First-principles data

* UY<sub>2</sub>Cs<sub>2</sub>Te<sub>6</sub> [C2/m]: r2SCAN+rVV10 shifted to the HSE06 gap computed absorption edge offset above E<sub>g</sub> 0.60 eV, photon energy at which the direct absorption coefficient reaches 10 μm⁻¹ 2.58 eV, α<sub>dir</sub>(589 nm) 0.14 per μm, ideal solar conversion efficiency of a 0.5 micron thick PV cell without phonon-assisted absorption 14.2 %
* As<sub>2</sub>S<sub>3</sub> [R-3m]: r2SCAN+rVV10 shifted to the HSE06 gap computed absorption edge offset above E<sub>g</sub> 0.13 eV, photon energy at which the direct absorption coefficient reaches 10 μm⁻¹ 1.58 eV, α<sub>dir</sub>(589 nm) 40 per μm, ideal solar conversion efficiency of a 0.5 micron thick PV cell without phonon-assisted absorption 29.9 %
* CuSe6Cl2 [P-1]: r2SCAN+rVV10 shifted to the HSE06 gap computed absorption edge offset above E<sub>g</sub> 0.07 eV, photon energy at which the direct absorption coefficient reaches 10 μm⁻¹ 1.54 eV, α<sub>dir</sub>(589 nm) 5.1 per μm, ideal solar conversion efficiency of a 0.5 micron thick PV cell without phonon-assisted absorption 30.9 %
* HoPm<sub>2</sub>Rb<sub>3</sub>Te<sub>6</sub> [C2/m]: r2SCAN+rVV10 shifted to the HSE06 gap (remark: 4f levels left out) computed absorption edge offset above E<sub>g</sub> 0.83 eV, photon energy at which the direct absorption coefficient reaches 10 μm⁻¹ 2.85 eV, α<sub>dir</sub>(589 nm) 0.00 per μm, ideal solar conversion efficiency of a 0.5 micron thick PV cell without phonon-assisted absorption 5.3 %
* BiMgGa2O6 [C2/c]: r2SCAN shifted to the HSE06 gap computed absorption edge offset above E<sub>g</sub> 0.20 eV, photon energy at which the direct absorption coefficient reaches 10 μm⁻¹ 1.19 eV, α<sub>dir</sub>(589 nm) 1.9 per μm, ideal solar conversion efficiency of a 0.5 micron thick PV cell without phonon-assisted absorption 17.9 %
* VFe<sub>2</sub>Cl<sub>8</sub> [C2/m]: r2SCAN+U+rVV10 shifted to the HSE06 gap computed absorption edge offset above E<sub>g</sub> 0.27 eV, photon energy at which the direct absorption coefficient reaches 10 μm⁻¹ 2.21 eV, α<sub>dir</sub>(589 nm) 0.014 per μm, ideal solar conversion efficiency of a 0.5 micron thick PV cell without phonon-assisted absorption 13.6 %
* Mg6Sn2Si [Immm]: r2SCAN shifted to the HSE06 gap computed absorption edge offset above E<sub>g</sub> 1.45 eV, photon energy at which the direct absorption coefficient reaches 10 μm⁻¹ 2.22 eV, α<sub>dir</sub>(589 nm) 3.4 per μm, ideal solar conversion efficiency of a 0.5 micron thick PV cell without phonon-assisted absorption 2.3 %
* CrVO4 [Imma]: r2SCAN+U shifted to the HSE06 gap computed absorption edge offset above E<sub>g</sub> 0.47 eV, photon energy at which the direct absorption coefficient reaches 10 μm⁻¹ 2.93 eV, α<sub>dir</sub>(589 nm) 0.00 per μm, ideal solar conversion efficiency of a 0.5 micron thick PV cell without phonon-assisted absorption 8.5 %
* PbSe [P63mc]: r2SCAN+rVV10 shifted to the HSE06 gap computed absorption edge offset above E<sub>g</sub> 0.30 eV, photon energy at which the direct absorption coefficient reaches 10 μm⁻¹ 2.05 eV, α<sub>dir</sub>(589 nm) 14 per μm, ideal solar conversion efficiency of a 0.5 micron thick PV cell without phonon-assisted absorption 9.4 %
* CrSr<sub>2</sub>O<sub>5</sub> [C2/m]: r2SCAN shifted to the HSE06 gap computed absorption edge offset above E<sub>g</sub> 0.04 eV, photon energy at which the direct absorption coefficient reaches 10 μm⁻¹ 2.85 eV, α<sub>dir</sub>(589 nm) 0.00 per μm, ideal solar conversion efficiency of a 0.5 micron thick PV cell without phonon-assisted absorption 18.1 %
* TiPuPbO<sub>6</sub> [P-31c]: r2SCAN shifted to the HSE06 gap computed absorption edge offset above E<sub>g</sub> 0.45 eV, photon energy at which the direct absorption coefficient reaches 10 μm⁻¹ 2.95 eV, α<sub>dir</sub>(589 nm) 0.00 per μm, ideal solar conversion efficiency of a 0.5 micron thick PV cell without phonon-assisted absorption 12.5 %
* NbCu<sub>3</sub>Te<sub>3</sub>S [R3m]: r2SCAN+rVV10 shifted to the HSE06 gap computed absorption edge offset above E<sub>g</sub> 0.81 eV, photon energy at which the direct absorption coefficient reaches 10 μm⁻¹ 2.49 eV, α<sub>dir</sub>(589 nm) 0.00 per μm, ideal solar conversion efficiency of a 0.5 micron thick PV cell without phonon-assisted absorption 10.5 %
* Tb<sub>2</sub>PmLi<sub>3</sub>Se<sub>6</sub> [C2/m]: r2SCAN shifted to the HSE06 gap (remark: 4f levels left out) computed absorption edge offset above E<sub>g</sub> 1.09 eV, photon energy at which the direct absorption coefficient reaches 10 μm⁻¹ 3.41 eV, α<sub>dir</sub>(589 nm) 0.00 per μm, ideal solar conversion efficiency of a 0.5 micron thick PV cell without phonon-assisted absorption 1.4 %
* FeCuCl<sub>4</sub> [P-42c]: r2SCAN+U+rVV10 shifted to the HSE06 gap computed absorption edge offset above E<sub>g</sub> 0.07 eV, photon energy at which the direct absorption coefficient reaches 10 μm⁻¹ 2.11 eV, α<sub>dir</sub>(589 nm) 7.6 per μm, ideal solar conversion efficiency of a 0.5 micron thick PV cell without phonon-assisted absorption 20.5 %
* Ba7Rh(BO3)6 [R-3]: r2SCAN shifted to the HSE06 gap computed absorption edge offset above E<sub>g</sub> 0.25 eV, photon energy at which the direct absorption coefficient reaches 10 μm⁻¹ 2.27 eV, α<sub>dir</sub>(589 nm) 2.8 per μm, ideal solar conversion efficiency of a 0.5 micron thick PV cell without phonon-assisted absorption 17.7 %
* CsPdS<sub>2</sub>O<sub>8</sub> [P-1]: r2SCAN shifted to the HSE06 gap computed absorption edge offset above E<sub>g</sub> 0.03 eV, photon energy at which the direct absorption coefficient reaches 10 μm⁻¹ 1.28 eV